Q: What does r2SCAN+rVV10 give for monoclinic (P21/c) ZrO2 with Ce on 6.25% of the cation sites (clamped to the polar phase's (111) plane at +2% biaxial strain, in its own lowest orientation, one quasi-random Zr30Ce2O64 cell)?
A: The mean Born dynamical charge of Ce is 5.62 e, the mean Born dynamical charge of Zr is 5.35 e and the mean Born dynamical charge of O is -2.68 e.

Task: estimate the r2SCAN+rVV10 result for cerium-doped ZrO2 in the polar Pca2_1 phase, Ce on 12.5% of cation sites ((111) film at -2% biaxial strain, one quasi-random Zr28Ce4O64 cell).
Answer: mean Born dynamical charge of Ce 5.59 e, mean Born dynamical charge of Zr 5.44 e and mean Born dynamical charge of O -2.73 e

Task: estimate the r2SCAN+rVV10 result for cerium-doped Hf0.5Zr0.5O2 in the polar Pca2_1 phase, Ce on 6.25% of cation sites ((111) film at -1% biaxial strain, one quasi-random Hf15Zr15Ce2O64 cell).
Answer: mean Born dynamical charge of Ce 5.52 e, mean Born dynamical charge of Hf 5.28 e, mean Born dynamical charge of Zr 5.37 e and mean Born dynamical charge of O -2.67 e

Task: estimate the r2SCAN+rVV10 result for HfO2:Ce (6.25 cat%) in the monoclinic P21/c phase (clamped to the polar phase's (111) plane at 0% biaxial strain, in its own lowest orientation, one quasi-random Hf30Ce2O64 cell) (remark: the monoclinic phase is strongly distorted).
Answer: mean Born dynamical charge of Ce 5.38 e, mean Born dynamical charge of Hf 5.24 e and mean Born dynamical charge of O -2.62 e

Q: What does r2SCAN+rVV10 give for cerium-doped HfO2 in the polar Pca2_1 phase, Ce on 12.5% of cation sites ((111) film at 0% biaxial strain, one quasi-random Hf28Ce4O64 cell)?
A: The mean Born dynamical charge of Ce is 5.49 e, the mean Born dynamical charge of Hf is 5.27 e and the mean Born dynamical charge of O is -2.65 e.

Q: What does r2SCAN+rVV10 give for tetragonal (P42/nmc) HfO2 with Ce on 18.8% of the cation sites (stress-free, one quasi-random Hf26Ce6O64 cell) (remark: the tetragonal cell is distorted, and is tetragonal only on average)?
A: The mean Born dynamical charge of Ce is 5.38 e, the mean Born dynamical charge of Hf is 5.33 e and the mean Born dynamical charge of O is -2.67 e.

Task: estimate the r2SCAN+rVV10 result for Ce-doped t-Hf0.5Zr0.5O2 (P42/nmc, 12.5% Ce on cation sites) (clamped to the polar phase's (001) plane at -2% biaxial strain, in its own lowest orientation, one quasi-random Hf14Zr14Ce4O64 cell).
Answer: mean Born dynamical charge of Ce 5.43 e, mean Born dynamical charge of Hf 5.38 e, mean Born dynamical charge of Zr 5.46 e and mean Born dynamical charge of O -2.71 e

Q: What does r2SCAN+rVV10 give for cerium-doped ZrO2 in the polar Pca2_1 phase, Ce on 18.8% of cation sites (stress-free, one quasi-random Zr26Ce6O64 cell)?
A: The mean Born dynamical charge of Ce is 5.56 e, the mean Born dynamical charge of Zr is 5.46 e and the mean Born dynamical charge of O is -2.74 e.

Task: estimate the r2SCAN+rVV10 result for polar orthorhombic (Pca21) Hf0.25Zr0.75O2 with Ce on 6.25% of the cation sites (stress-free, one quasi-random Zr23Hf7Ce2O64 cell).
Answer: mean Born dynamical charge of Ce 5.53 e, mean Born dynamical charge of Zr 5.38 e, mean Born dynamical charge of Hf 5.31 e and mean Born dynamical charge of O -2.69 e

Task: estimate the r2SCAN+rVV10 result for Ce-doped t-Hf0.25Zr0.75O2 (P42/nmc, 3.12% Ce on cation sites) (stress-free, one quasi-random Zr24Hf7CeO64 cell).
Answer: mean Born dynamical charge of Ce 5.37 e, mean Born dynamical charge of Zr 5.45 e, mean Born dynamical charge of Hf 5.36 e and mean Born dynamical charge of O -2.71 e